1. NaBO2 (Cmc21), uniaxially strained by -1.5% along [010]: HSE06 calculated direct band gap 5.854 eV, energy relative to the unstrained structure 0.555 meV atom⁻¹, longitudinal stress in uniaxial tension (+) or compression (−) -0.865 GPa
2. CoLaPoO6 (P312), +4.5% biaxial strain parallel to (0001): HSE06 calculated direct band gap 2.748 eV
3. Hf2SnSiO8 (C2/m): HSE06 calculated direct band gap 3.745 eV, direction-averaged hole mass m_h (harmonic mean) 1.865 m_0
4. RbTl2NbSe4 (I-42m), at 2 GPa: HSE06 calculated direct band gap 2.555 eV
5. Ga2InP3 (Pmm2): revTPSS calculated direct band gap 1.257 eV
6. Sc4ZnAs4S (R3m): HSE06 calculated direct band gap 2.038 eV
7. Al2Ga2PAs3 (R3m), using the In2Al2PAs3 cell parameters: BEEF-vdW calculated direct band gap 0.197 eV
8. B2PSb (R3m), +3% biaxial strain parallel to (0001): GLLB-SC calculated direct band gap 1.344 eV